Computed values

Calculations on Ba2TiMnO6 in Fm-3m, no. 225 with HISS (remark: not the ground state; without LO-TO splitting) yield a highest-frequency Γ mode without LO–TO splitting of 760 cm⁻¹.

With SevenNet-0 (machine-learned potential), we obtain for CoNiAl2 in P4/mmm (on the lattice of CoNiZn2) (remark: doubtful: it relaxed to a cell whose proportions differ from the given one's by over 8%; without LO-TO splitting) a highest-frequency Γ mode without LO–TO splitting of 275 cm⁻¹.